| formula | system | method | result |
|---|---|---|---|
| pristine TiN(100) | recoil ejection of N from the surface, T = 0 K, cell area A = 0.71 nm², E_recoil = 9.635 eV, outward and ⊥ surface, outermost N bound to 5 substrate Ti atoms, single trajectory | r2SCAN molecular dynamics | atomic-sphere magnetic moment of the N at t = 62.61 fs 1.78 μ_B |
| pristine NbN(100) | recoil ejection of N from the surface, T = 0 K, cell area A = 0.78 nm², E_recoil = 7.93 eV, outward and ⊥ surface, outermost N bound to 5 substrate Nb atoms, single trajectory | r2SCAN molecular dynamics | atomic-sphere magnetic moment of the N at t = 5.23 fs 0.00 μ_B; atomic-sphere magnetic moment of the N at t = 10.97 fs 0.00 μ_B; atomic-sphere magnetic moment of the N at t = 16.76 fs 0.00 μ_B; atomic-sphere magnetic moment of the N at t = 26.43 fs 1.32 μ_B; atomic-sphere magnetic moment of the N at t = 40.92 fs 1.64 μ_B; atomic-sphere magnetic moment of the N at t = 57.76 fs 1.77 μ_B |
| bare AlN(10-10) | recoil ejection of N from the surface, kick along the outward normal to the N atom, which has 4 N-Al bonds to the surface and lies 0.84 Å below the highest atom, 0.93 nm² cell at 0 K, one trajectory after a recoil of 12.51 eV | r2SCAN molecular dynamics | atomic-sphere magnetic moment of the N at t = 43.17 fs 1.51 μ_B; atomic-sphere magnetic moment of the N at t = 56.76 fs 1.67 μ_B; atomic-sphere magnetic moment of the N at t = 72.92 fs 1.79 μ_B |